[PET-OMat-S (machine-learned potential)] Pd2PSb2Cl (P2_1): shear modulus (Hill average) = 19.78 GPa, Young's modulus (Hill average) = 54.54 GPa, Poisson's ratio (Hill average) = 0.379, longitudinal speed of sound in a polycrystal = 3.840 km/s, transverse speed of sound in a polycrystal = 1.697 km/s, elastic Debye temperature = 206.5 K
[GFN1-xTB (tight binding)] SiGe (P-6m2): shear modulus (Hill average) = 37.49 GPa, Young's modulus (Hill average) = 96.54 GPa, elastic constant C11 = 133.7 GPa, elastic constant C12 = 51.50 GPa, elastic constant C13 = 40.85 GPa, elastic constant C33 = 147.7 GPa